| formula | case | method | remark | min. E_seg, E(most stable segregation site) − E(most stable site in bulk Mo) [eV] |
|---|---|---|---|---|
| C at the (210)[001] Σ5 STGB of bcc Mo | solute concentration per unit boundary area: 1.13 nm⁻² | DFT (r2SCAN) | this method missed its lab check | -2.31 |